| Compound | Space group | Method | Average volume per atom [Å3/atom] |
|---|---|---|---|
| La2ZnNiS6 | P4/mnc | r2SCAN+rVV10 | 19.7 |